Formula & System & Method & Remark & Result \\
\hline
the reaction RhCl(CO)2* → RhCl(CO)* + CO* on Rh(111) precovered with 6.0 Cl per nm² & 1.01 nm² cell & harmonic transition-state theory on rev-vdW-DF2 & this method missed its lab check on clean surfaces' barriers; an adsorbed state may be short-lived; may be too fast, as any rise to the separated fragments isn't counted & log10 kf(200 °C) in s⁻¹ 7.7; log10 kf(300 °C) in s⁻¹ 8.6; log10 kf(400 °C) in s⁻¹ 9.2 \\
gas-phase dissociation La(iPrCp)3 → La(iPrCp)2 + iPrCp & - & r2SCAN-D4//ωB97X-D3(BJ) & not checked against measurements & energy required to break the bond at T = 0 K 3.99 eV \\
the asymmetric 65° grain boundary (5 -2 11)/(-6 -1 9) in D022 Al3Ti & - & DFT (r2SCAN) & not checked against measurements & grain boundary formation energy 1.28 J m⁻² \\
OH-covered Cu2O(100) (5.6 bridging OH per nm²), a model for native Cu oxide & reaction Ru(EtCp)2 → Ru(EtCp)* + EtCp* (Ru(EtCp)2 = bis(ethylcyclopentadienyl)ruthenium), 1.43 nm² supercell & r2SCAN+rVV10 & this method missed its lab check on barriers; the saddle may be that of another motion & transition-state energy relative to the adsorbed state 3.21 eV; ETS − E(separated reactants) 2.10 eV \\
a free-standing (100) film of 8 cation layers cut from tetragonal (P42/nmc) ZrO2 & indexed on a 3.6 × 3.6 × 5.2 Å cell, with 1 HCl taken up on each face per 37 Å² cell & r2SCAN+rVV10 & the same calculation in HSE06 missed its lab check; sensitive to the arrangement of H; the k-mesh can miss a band edge & bulk-referenced ionization potential (average of the two surfaces) 8.19 eV \\
Au adsorbed on free-standing monolayer 1T-SnS2 & - & r2SCAN+rVV10 & - & favored charge state with the Fermi energy at the gap centre 1 e \\
5-atom Nb nucleus on a Ru(0001) substrate & minimum-energy configuration found, non-reacted with the surface & DFT (PBEsol) & the same calculation in r2SCAN+rVV10 missed its lab check; the program warned about an electronic state & energy released per atom on forming the adsorbed cluster from free gas-phase atoms (positive if exothermic) 7.53 eV \\
gas-phase reaction e + CI2 → CI + I⁺ + 2e & - & r2SCAN-D4//ωB97X-D3(BJ) & - & thermodynamic threshold (T = 0 K) 12.53 eV \\